Simulation summary

When a Si dangling bond (backed by two Si and one O) (charge 0; spin moment 1 μB; 0.8 Å into the Si from the interface; nearest its centre are Si at 0.0 Å, O at 1.6 Å and Si at 2.3 Å) in a stack of SiO2 on Si(001) under 1.5% biaxial tension is calculated with PBEsol on HSE06 geometries (remark: atoms' shifts narrowly missed their lab check; one small model of the interface), the defect-induced ΔE$_{B}$(Si 2p) (initial state, averaged over 3 atoms 3.8 Å from the defect center, lower of 2 distinct values there) is -0.02 eV, the defect-induced ΔE$_{B}$(Si 2p) (initial state, averaged over 2 atoms 3.8 Å from the defect center, higher of 2 distinct values there) is 0.03 eV, the defect-induced ΔE$_{B}$(O 1s) (initial state, averaged over 2 atoms 3.8 Å from the defect center) is 0.01 eV, the defect-induced initial-state O 1s CLS of a single atom at 3.9 Å from the centre of the defect is -0.04 eV, the defect-induced initial-state Si 2p CLS of a single atom at 3.9 Å from the centre of the defect is 0.00 eV and the defect-induced initial-state Si 2p CLS of a single atom at 4.0 Å from the centre of the defect is 0.03 eV.